Calculated properties

With DD-RSH-CAM with spin-orbit coupling, we obtain for Zn5Te4Se (P3m1) a theoretical Eg^dir − Eg (DD-RSH-CAM) of 0.00 eV.
Calculations on Li2BaS2 (P-3m1) with r²SCAN yield a magnetic moment per atom of 0.00 Bohr magnetons per atom.